Simulation summary

| Compound | Space group | Theory | Exfoliation energy without the dispersion term [meV/Å²] |
|---|---|---|---|
| Ta7S12 | P-31m | r²SCAN+rVV10 | 5.9 |
| PtTe | R-3m | r²SCAN+D4 | 18.7 |